hexagonal VN (P-6m2), calcium diffusion by exchange with a vacancy, on V's site, paired with a vacancy of V by r2SCAN meta-GGA (remark: a structure wasn't relaxed in its final electronic state) => Bader charge on Ca in the most stable configuration 1.28 e, local magnetic moment on Ca in the most stable configuration 0.02 Bohr magnetons, relaxation volume Ω_rel of the lowest-energy state 7.3 Å³, closest Ca-N contact in the lowest-energy structure 2.14 Å, closest Ca-V contact in the lowest-energy structure 2.67 Å
single Ca atom on freestanding 1T-PtS2 monolayer with one S vacancy in the top S layer, where it lands from below by r²SCAN+rVV10 => q_Bader(Ca) 1.51 e, atomic moment of calcium by Hirshfeld analysis 0.00 Bohr magnetons, spin moment of the whole cell (N↑ − N↓) 0.0 Bohr magnetons, shortest Ca-S distance 2.61 Å, shortest Ca-Pt distance 2.85 Å
cubic AlMo3 (Pm-3n), Ca_{Al} defect by r2SCAN meta-GGA => Ca Bader charge 1.03 e, Ca magnetic moment 0 Bohr magnetons, relaxation volume 8.8 Å³, minimum Ca-Mo distance 2.84 Å
monoclinic ZrO2 (P21/c), Ca_{Zr}–Nb_{Zr}, charge -1, atom: Ca with 7 O at 2.20 to 2.38 Å, part of the defect by r2SCAN meta-GGA => ground-state Bader charge of Ca 1.57 e